crystal, system, functional, remark, result
nitrogen vacancy (V_N) in the vicinity of the Si3N4/Si(001) interface, "3.7 Å from interface 1 in a-Si3N4, coordinated by 3 Si", r2SCAN meta-GGA, one site in one model; the same calculation in HSE06 missed its lab check, transition level above valence band of Si (+1/0) 0.16 eV; transition level above valence band of Si (0/-1) 0.51 eV
O vacancy near the interface of HfO2/SiO2 on the Si(001) substrate, "0.9 Å from the lower Si(001) interface (interface 4) into the amorphous SiO2, bonded to 2 Si atoms", TASK, one site in one model; one charge is only metastable; not converged with the cell's size; the same calculation in HSE06 missed its lab check, transition level above valence band of Si (+2/+1) -0.08 eV; transition level above valence band of Si (+2/0) -0.73 eV